Simulation summary

Q: What does hybrid DFT (HSE06) give for the oxygen–silicon complex (O_N–Si_B) in BN (F4̄3m) (charge +1, spin 1/2, about Cs symmetry, nucleus: B with 4 N at 1.53 to 1.57 Å, 2.51 Å from the atom with the most spin, mean of 2 alike) (remark: this charge is never the stable one)?
A: The e²qQ/h for ¹¹B is 0.49 MHz, the asymmetry parameter η is 0.84, the spin density integrated over the atom's Voronoi cell is 0.018 electrons, the site-projected net spin of s character (PAW sphere) is 0.002 electrons and the integrated p spin density inside the atomic PAW sphere is 0.002 electrons.